DFT results

MACE-MPA-0 (machine-learned potential) run on antiperovskite SnBa3O, +3.6% biaxial strain in the (110) plane finished: energy relative to the unstrained structure = 19.52 meV per atom, mean in-plane stress (negative in compression) = 2.461 GPa
PET-OMat-S (machine-learned potential) run on monoclinic Cu2SiS3 [Cc], +5.4% shear strain between [100] and [010] finished: energy relative to the unstrained structure = 6.162 meV per atom, τ = 2.039 GPa
SevenNet-l3i5 (machine-learned potential) run on Cu2Sb-type MnAlGe [P4/nmm], -0.75% biaxial strain in the (001) plane finished: energy relative to the unstrained structure = 1.139 meV per atom, mean in-plane stress (negative in compression) = -1.629 GPa
rev-vdW-DF2 run on ordered Cd0.5Hg0.5S0.25Te0.75 [P3m1], -1% biaxial strain in the (0001) plane finished: energy relative to the unstrained structure = 1.433 meV per atom, mean in-plane stress (negative in compression) = -0.680 GPa
PET-MAD-S 1.6 (machine-learned potential) run on ZnSr3 [P4/mmm], +3% biaxial strain in the (001) plane finished: energy relative to the unstrained structure = 7.172 meV per atom, mean in-plane stress (negative in compression) = 0.807 GPa
PBEsol run on TeSe3O [P1], +3% biaxial strain in the (001) plane, other dimensions held finished: energy relative to the unstrained structure = 5.314 meV per atom, mean in-plane stress (negative in compression) = 1.074 GPa
MACE-MPA-0 (machine-learned potential) run on Fe15Pt [Pm-3m], +1% uniaxial strain along [001], other dimensions held finished: energy relative to the unstrained structure = 0.986 meV per atom, uniaxial stress σ (positive in tension) = 2.555 GPa
MACE-MPA-0 (machine-learned potential) run on carborundum [P3m1], +2.25% shear strain between [11-20] and [0001] finished: energy relative to the unstrained structure = 2.263 meV per atom, τ = 3.054 GPa